{"formula": "Ti4Ni3Ag5Al4", "sg": "P-43m", "xc": "HSE06 hybrid DFT", "DOS within ~0.4 eV of EF [states/eV per atom]": 0.334, "TiAg2Al–TiNi2Al mixing energy (Fm-3m endmembers as reference) [meV atom⁻¹]": 47.86}